Formula; Case; Method; Remark; Energy change on reactant adsorption (adsorbed minus separated) [eV]; Reaction energy with reactants and products at infinite separation [eV]; ΔE_rxn (separated reactants → separated products, best site found) [eV]; Energy of the adsorbed products relative to the separated reactants, prior to desorption [eV]; Desorption energy of the gaseous byproduct [eV]
α-cristobalite SiO₂(101) surface with 4.9 single silanol groups/nm²; "reaction Ge-O-H* + Sn(NMe2)4 → Ge-O-Sn(NMe2)3* + HNMe2 (next cycle's ligand exchange; following O-H* + GeCl4 → O-GeCl3* + HCl and then O-GeCl3* + H2O → O-GeCl2(OH)* + HCl and then O-GeCl2(OH)* + H2O → O-GeCl(OH)2* + HCl and then O-GeCl(OH)2* + H2O → O-Ge(OH)3* + HCl; the grafted Ge is bonded to one O of the surface), 1.63 nm² cell"; rev-vdW-DF2//r²SCAN+rVV10; not checked against measurements; -1.59; -1.10; -1.36; -1.87; 0.78